Task: estimate the r2SCAN result for AgTaO₃ in R3c.
Answer: refractive index n⊥ for polarisation normal to c 2.434 and refractive index nc (E ∥ c) 2.424

Q: What does r2SCAN + SOC give for SrMgSi in Pnma (remark: The undoped crystal's own electrons and holes change the coefficient by 10 μV/K or more up to 10¹⁸ per cm³ at 300 K, up to 10¹⁹ at 600 K and up to 10²⁰ at 900 K, and the second set's often at heavier doping and lower temperature too. Those values, of which some even have their sign reversed, hang on the gap, and on giving electrons and holes the same relaxation time. r2SCAN usually makes a gap too narrow. HSE06 gives these bands a gap of 0.35 eV)?
A: The undoped Seebeck coefficient at 300 K is -99 μV/K, the undoped Seebeck coefficient at 600 K is -77 μV/K and the undoped Seebeck coefficient at 900 K is -53 μV/K.

Task: estimate the r2SCAN and r2SCAN+rVV10 result for GaAlS₃ in Cmc2₁.
Answer: electronic contribution to the dielectric constant 5.57, ionic dielectric constant 3.94, refractive index 2.36, refractive index anisotropy (Δn) 0.355, reflectivity below the band gap 0.164 and electronic contribution to the polarizability 14.1 Å³ per formula unit

Task: estimate the r2SCAN+rVV10 result for AgGaTe₂ in R3m.
Answer: vib. free energy (50 K) 18 meV per atom, vib. free energy (100 K) 9 meV per atom, vib. free energy (200 K) -22 meV per atom, vib. free energy (298 K) -65 meV per atom, vib. free energy (600 K) -241 meV per atom and vib. free energy (1000 K) -534 meV per atom

Task: estimate the r2SCAN+U result for clinopyroxene CaMnSi₂O₆ (300 K).
Answer: phonon frequency below which 50% of the heat is carried for a grain size of 100 nm 117 cm^-1 and phonon frequency below which 90% of the heat is carried for a grain size of 100 nm 392 cm^-1

Q: What does r2SCAN give for BaCu3O4 in Cmmm (at 300 K)?
A: The lattice thermal conductivity (kL) is 5.6 W/m·K, the κ_lat without phonon-isotope scattering is 5.6 W/m·K, the lattice thermal conductivity at a crystallite size of 100 nm is 4.4 W/m·K, the thermal diffusivity of the lattice is 2.4 mm²/s, the volumetric heat capacity at constant volume is 2.31 MJ/(m³ K) and the heat-capacity-weighted mean anharmonic linewidth relative to frequency (%) is 2.8.

Q: What does HSE06 give for Sr₂CuTeO₆ in I4/m?
A: The electronic contribution to the dielectric constant is 3.92, the refractive index is 1.98, the refractive index anisotropy (Δn) is 0.064, the reflectivity below the band gap is 0.108 and the electronic contribution to the polarizability is 14.8 Å³ per formula unit.

Q: What does PBEsol + SOC give for SrIrP in P2₁3?
A: The Tc assuming an effective Coulomb repulsion μ* of 0.10 is 0.00 K and the Tc assuming an effective Coulomb repulsion μ* of 0.16 is 0.00 K.

Q: What does r2SCAN give for PaPt3 in P63/mmc?
A: The Tc assuming an effective Coulomb repulsion μ* of 0.10 is 0.00 K and the Tc assuming an effective Coulomb repulsion μ* of 0.16 is 0.00 K.

Task: estimate the r2SCAN+U result for ZnNiSnO₄ in Imma (300 K).
Answer: heat-carrier mean free path (median) 220 nm, median velocity of the phonons responsible for heat conduction 3.4 km s⁻¹ and median relaxation time τ of the heat carriers 50 ps

Q: What does r2SCAN+rVV10 give for AsP3 in Pm (at 300 K)?
A: The lattice thermal conductivity along the a axis within a single 100 nm grain is 5.8 W/m·K, the κL along b in a single 100 nm grain is 14 W/m·K and the lattice contribution to the thermal conductivity along c within one grain of size 100 nm is 3.8 W/m·K.

Q: What does HSE06 give for Ca₂Pt₃O₈ in R-3m?
A: The electronic contribution to the dielectric constant is 4.74, the refractive index is 2.18, the refractive index anisotropy (Δn) is 0.492, the reflectivity below the band gap is 0.137 and the electronic contribution to the polarizability is 22.8 Å³ per formula unit.